Calculated properties

Calculations on gaseous OCH2CF3 (name: 2,2,2-trifluoroethoxyl radical) with ωB97M-V//ωB97X-D3(BJ) yield an O 2p AO contribution to the ionized MO (vertical ionization) of 72 %, a C 2p AO contribution to the ionized MO (vertical ionization) of 9 %, a F 2p AO contribution to the ionized MO (vertical ionization) of 8 %, a H 1s AO contribution to the ionized MO (vertical ionization) of 6 % and a root-mean-square (RMS) radius of the orbital from which the electron is removed in vertical ionization of 1.4 Å.
Calculations on the densely packed step exposing a triangular microfacet (step B) on the (111) facet of CoSi2 (CaF2 type, unreconstructed, intact Si-Co-Si terrace layer, step height 1 layer, vicinal plane (553), terrace width 14.1 Å, 3rd lowest-energy edge (PBEsol, midpoint μ), min. CN = 4 at Co, ΔN_Si = −1 per period vs. bulk + terraces) with PBEsol (remark: the same calculation in r2SCAN+rVV10 missed its lab check) yield an E_step per period (μ halfway between the pure-element limits) of 1561 meV, a formation energy per unit length of step edge (chemical potentials centered between the pure-element bounds) of 415.6 meV/Å, a step formation energy per period in the Co-rich limit (μ_Co of pure Co) of 1124 meV and a step formation energy per period in the Si-rich limit (μ_Si of pure Si) of 1999 meV.
With transition-state theory with Eckart tunneling on PW6B95-D3(BJ)//ωB97X-D3(BJ), we obtain for the gas-phase reaction CH3CH2SH + Si(CH3)(OSiH3)3 → CH4 + Si(OSiH3)3(SCH2CH3) (second reactant: a molecular model of a methyl; surface modeled: a low-k organosilicate) (remark: not checked against measurements) a base-10 logarithm of the limiting high-pressure rate constant k∞ in cm³ molecule⁻¹ s⁻¹ at 100 °C of -47.2, a base-10 logarithm of the limiting high-pressure rate constant k∞ in cm³ molecule⁻¹ s⁻¹ at 200 °C of -40.7, a base-10 logarithm of the limiting high-pressure rate constant k∞ in cm³ molecule⁻¹ s⁻¹ at 300 °C of -36.5 and a base-10 logarithm of the limiting high-pressure rate constant k∞ in cm³ molecule⁻¹ s⁻¹ at 400 °C of -33.4.
With ωB97M-V//ωB97X-D3(BJ), we obtain for gaseous WHCl3 (name: trichlorohydridotungsten) (remark: the singlet is spin-contaminated, so the true gap is probably about twice this) a singlet–triplet electronic energy gap (ES − ET) of 0.35 eV.